First-principles data

According to optB86b-vdW, SbCl₅ (No. 194) has an E_f of -0.80 eV/atom.
When NbO (defect NaCl type, Pm-3m) is measured, the formation enthalpy is -406 kJ/mol. According to DFT-PBE, NbO (P-62m) has an E_f of -1.59 eV/atom.
According to DFT (r2SCAN), LiTi2In (I4/mmm) has an E_f of -0.06 eV/atom.
At the DFT-PBE level, Zn₃FeTe₄ (No. 215) shows an E_f of -0.27 eV/atom.
At the DFT (r2SCAN) level, Ruddlesden–Popper K₂SrTa₂O₇ (no spin) shows an E_f of -3.01 eV/atom.
According to r2SCAN+rVV10, KCdAs (No. 187) has an E_f of -0.50 eV/atom.
At the DFT-PBE level, Zr₂WO₇ (No. 2) shows an E_f of -2.87 eV/atom.
At the DFT (r2SCAN) level, BiZrF₇ (No. 4) shows an E_f of -3.38 eV/atom.
According to DFT (r2SCAN), KIr₄SiAs₂ (No. 123) (no spin) has an E_f of -0.50 eV/atom.
According to DFT (r2SCAN), NaMnS2 (C2/m) has an E_f of -1.14 eV/atom.
When In2S3 (I41/amd) is measured, the formation enthalpy is -355.8 kJ/mol (298 K). According to DFT (r2SCAN), In₂S₃ (No. 167) has an E_f of -0.75 eV/atom.
According to r2SCAN+rVV10, AcSbAs (No. 64) has an E_f of -1.15 eV/atom.
According to r2SCAN+rVV10, ArW₂Te₄ (No. 164) has an E_f of -0.07 eV/atom.
At the DFT (r2SCAN) level, Tl2CdSnTe4 (I-42m) shows an E_f of -0.40 eV/atom.
At the r2SCAN+U level, Cu₃CrF₁₂ (No. 167) shows an E_f of -1.99 eV/atom.
According to r2SCAN+D4, AsO₂F (No. 2) has an E_f of -1.57 eV/atom.